DFT results

[DFT (PBEsol)] trigonal ordered MgS0.5Te0.5 (P3m1), biaxial ε_∥ = +1%, (11-20) plane: unit-cell edge length a = 4.299 Å, c lattice constant = 7.005 Å, density ρ = 3.116 g/cm3, ⟨d_NN⟩ = 2.540 Å, shortest Te–neighbor distance in the first coordination shell = 2.720 Å, distance from Te to its farthest first-shell neighbor = 2.807 Å
[SevenNet-l3i5+D3(BJ) (machine-learned potential)] rhombohedral HfZn2SiO6 (R3): polycrystalline shear modulus in the Voigt-Reuss-Hill approximation = 97.67 GPa, Hill Young's modulus E_H = 254.9 GPa, C11 = 390.3 GPa, C12 = 175.4 GPa, C13 = 145.5 GPa, C33 = 281.6 GPa
[HSE06@PBE] cubic Ge3N4 (I-43d): calculated bandgap = 3.35 eV
[HSEsol] monoclinic CrCsP2Se7 (C2), pressure: 2 GPa: net spin moment = 0.27 Bohr magnetons per atom
[DFT (PBE)] MnPd2 (Pnma), +0.5% uniaxial strain along [001]: electronic density of states near the Fermi level (within about 0.4 eV) = 0.477 states/eV per atom, maximum site-projected spin moment = 3.780 μB [observed: unstrained MnPd2 (orthorhombic, Pnma): ordered moment 4 μB (powder, for Mn, sample with 32 at% Mn, neutron diffraction)]
[DFT (PBE)] NaAu2 (Fd-3m), -1.5% biaxial strain in the (001) plane, other dimensions held: lowest ω_opt(Γ) (< 0 if imaginary) = 53.73 cm⁻¹
[PET-MAD-S 1.6 (machine-learned potential)] monoclinic PtHfS2Te2 (Cm): bulk modulus B_0 = 36 GPa
[PET-MAD-S 1.6 (machine-learned potential)] YScN2 (P4/mmm): lowest ω_opt(Γ) (< 0 if imaginary) = 36.75 cm⁻¹
[SevenNet-l3i5 (machine-learned potential)] rhombohedral Sn3TiS8 (R-3m), biaxial ε_∥ = +1.5%, (0001) plane: atomic volume = 24.0 Å³/atom
[PBE+D3] orthorhombic InCuAg2 (Pmn2_1): electronic density of states near the Fermi level (within about 0.2 eV) = 0.296 states/eV per atom
[PBE+D3(BJ)] trigonal ordered TaS0.25Se1.75 (P3m1): formation energy = -0.86 eV/atom
[DFT (PBEsol)] HfZrTi2O8 (C222): calculated bandgap = 2.26 eV
[DFT (PBEsol)] monoclinic ordered Ge0.25Si0.75O2 (C2), biaxial ε_∥ = +4.5%, (001) plane: calculated minimum vertical band gap = 4.304 eV
[DFT (PBE)] HfTa2NbO8 (Imm2), -3% uniaxial strain along [010]: electronic density of states near the Fermi level (within about 0.4 eV) = 0.389 states/eV per atom, strain energy = 12.78 meV/atom, uniaxial tensile stress (negative in compression) = -10.59 GPa
[rev-vdW-DF2] PtMoS4 (P2/m): electronic density of states near the Fermi level (within about 0.2 eV) = 0.558 states/eV per atom, polycrystalline shear modulus in the Voigt-Reuss-Hill approximation = 30.86 GPa, Hill Young's modulus E_H = 77.69 GPa
[DFT (PBE)] trigonal ordered In0.5Al0.5N (P3m1): hole eff. mass (directional harmonic avg.) = 0.389 mₑ